Simulation summary

rev-vdW-DF2 gives CH on Si-precovered (17.7 nm⁻²), Si-terminated Mo3Si(110) (slab area 1.35 × 10⁻¹⁴ cm² per cell) (remark: the surface itself rearranges; an adsorbed state may be short-lived; the search may have missed a lower arrangement of the layer) a minimum bond length from adsorbed-species carbon to surface silicon of 1.89 Å and an intra-adsorbate C–H bond length of 1.10 Å.
rev-vdW-DF2 predicts that CH3C(CH3)NCCH2 on (010)-oriented NiSi with a mixed Ni/Si terminating layer (crystal axes chosen so that b < a < c) has a minimum bond length from adsorbed-species carbon to surface silicon of 1.94 Å, a length of the longest C-C bond within the adsorbed species of 1.54 Å and a longest C-N bond length in the adsorbate of 1.47 Å.
rev-vdW-DF2 predicts that CH3 adsorbed on Co/Si-terminated CoSi(100) precovered with 6.8 CH3 per nm² (1.17 nm² cell) (remark: the layer rearranges into a higher form than its reference, and a lower one may exist) has a minimum bond length from adsorbed-species carbon to surface silicon of 1.95 Å, a minimum bond length from adsorbed-species carbon to surface cobalt of 2.23 Å, a minimum bond length from adsorbed-species hydrogen to surface cobalt of 1.77 Å and a longest C-H bond length in the adsorbate of 1.15 Å.
rev-vdW-DF2 gives CH3* on C6H6-precovered Si-terminated t-MoSi2(112) (1.8 C6H6 per nm²) (slab area 1.65 × 10⁻¹⁴ cm² per cell) (remark: an adsorbed state may be short-lived) a minimum bond length from adsorbed-species carbon to surface silicon of 1.91 Å and an intra-adsorbate C–H bond length of 1.10 Å.
rev-vdW-DF2 predicts that cyclo[CH(SiI3)CHCHCHCH] adsorbed on Si-terminated Mo5Si3(110) (remark: some starts fell apart, so it may be short-lived) has a minimum bond length from adsorbed-species carbon to surface silicon of 1.92 Å, a minimum bond length from adsorbed-species carbon to surface molybdenum of 2.51 Å, a longest I-Si bond length in the adsorbate of 2.47 Å, an intra-adsorbate Si–C bond length of 1.90 Å and a length of the longest C-C bond within the adsorbed species of 1.55 Å.
rev-vdW-DF2 gives CH3C(CH3)CH3(ads) on Si-terminated t-WSi2(112) (N precoverage = 7.2 nm⁻²) (slab area 1.24 × 10⁻¹⁴ cm² per cell) (remark: the surface itself rearranges) a minimum bond length from adsorbed-species carbon to surface silicon of 1.91 Å and a length of the longest C-C bond within the adsorbed species of 1.54 Å.
rev-vdW-DF2 gives CH2NCH* on Si-terminated IrSi(011) (b < a < c) at a preadsorbed Si coverage of 7.6 nm⁻² (slab area 1.57 × 10⁻¹⁴ cm² per cell) a minimum bond length from adsorbed-species carbon to surface silicon of 1.97 Å, a minimum bond length from adsorbed-species nitrogen to surface silicon of 1.90 Å, a longest C-H bond length in the adsorbate of 1.10 Å and a longest C-N bond length in the adsorbate of 1.45 Å.